Within r2SCAN+rVV10, the CaThSi3 (010) surface (Cmcm) is found to have a work function Φ of 2.3 eV.
Within r²SCAN, the Rh2CdGe (001) surface (P4/mmm) is found to have a work function Φ of 3.8 eV.
Within r²SCAN, the (10-12) surface of Er5Pt3 (P63/mcm) is found to have a work function Φ of 3.3 eV.
Within PBE, the BaCaSb (001) surface (I4/mmm) is found to have a work function Φ of 1.8 eV.